Simulation summary

## cubic La3ZnBr3 in Pm-3m, cubic
DFT-r2SCAN results
magnetic moment: 0.00 μ_B/atom

## tetragonal ThCu2Si2 in I4/mmm, tetragonal
DFT-PBEsol results
magnetic moment: 0.00 μ_B/atom

## rhombohedral CaMgInP2 in R-3m, rhombohedral
r2SCAN+rVV10 results
magnetic moment: 0.00 μ_B/atom

## orthorhombic lithium tetraiodozincate in Pmn21, orthorhombic
r2SCAN+rVV10 results
magnetic moment: 0.00 μ_B/atom

## hexagonal HfRuSn in P-62m, hexagonal
DFT-r2SCAN results
magnetic moment: 0.00 μ_B/atom

## tetragonal Sr2Sb in I4/mmm, tetragonal
DFT-PBEsol results
magnetic moment: 0.00 μ_B/atom

## tetragonal Ti3Cu in P4/mmm, tetragonal
DFT-r2SCAN results
magnetic moment: 1.03 μ_B/atom

## ScTiTaO6 in Pc
DFT-r2SCAN results
magnetic moment: 0.00 μ_B/atom

## Li4Sr3Ge2As2 in Immm
r2SCAN+rVV10 results
magnetic moment: 0.00 μ_B/atom

## orthorhombic Ba3Sr2Ge3 in Ima2, orthorhombic
DFT-r2SCAN results
magnetic moment: 0.00 μ_B/atom

## LaPd2Si2 in I4/mmm
r2SCAN+rVV10 results
magnetic moment: 0.00 μ_B/atom

## orthorhombic LaPd in Cmcm, orthorhombic
r2SCAN+rVV10 results
magnetic moment: 0.00 μ_B/atom